Computed values

- aqueous reaction in which H3PO4 breaks the Ge-Ge bond of the Ge model cluster Ge(GeH3)(OH)2-GeH3, 3 further explicit waters, etchant at 1 mol/L, associative path: PBE0-D3(BJ)/SMD//B3LYP-D4 (remark: this method missed its lab check; ωB97M-V's barriers for Ge and SiGe are far above those from measured etch rates) largest free energy barrier at 25 °C measured from the reactants or any preceding minimum 133.8 kJ/mol, log10 of the Eyring rate constant per bond (s⁻¹) at 25 °C and 1 M etchant -10.7
- H2PO4⁻ attack on a Ti(OH)3-OTi(OH)3 cluster representing TiO2 with Ti–O bond rupture in aqueous medium, 3 further explicit waters, etchant at 1 mol/L, a path on which the metal first binds the new group: ωB97M-V/C-PCM//B3LYP-D4 (remark: this method missed its lab check; the metal has fewer neighbors than in many solids, so may react far more easily than its film; the metal may hold too few waters; ωB97M-V's barriers on metals are below measured ones; forms with a further bridge, which can be much lower, were left out) largest free energy barrier at 25 °C measured from the reactants or any preceding minimum 73.9 kJ/mol, log10 of the Eyring rate constant per bond (s⁻¹) at 25 °C and 1 M etchant -0.2
- the aqueous cleavage of the Si-N bond of Si(NH2)2-NH in the ring Si(NH2)2NH(SiH2NH)2 (a cluster model of silicon nitride) by acid hydrolysis with H3O⁺, 3 further explicit waters, etchant at 1 mol/L, an alternative to the lowest path found, associative path: LC-ωPBE-D3(BJ)/SMD//B3LYP-D4 (remark: this method missed its lab check; ωB97M-V's Si-N barriers are far below those from measured etch rates) largest free energy barrier at 25 °C measured from the reactants or any preceding minimum 35.1 kJ/mol
- Si–Si cleavage through NH3-assisted water attack on Si(OH)3-SiH3 (a molecular model of silicon) in aqueous solution, 3 further explicit waters, etchant at 1 mol/L, associative path: ωB97M-V/C-PCM//B3LYP-D4 (remark: this method missed its lab check) largest free energy barrier at 25 °C measured from the reactants or any preceding minimum 66.8 kJ/mol, log10 of the Eyring rate constant per bond (s⁻¹) at 25 °C and 1 M etchant 1.1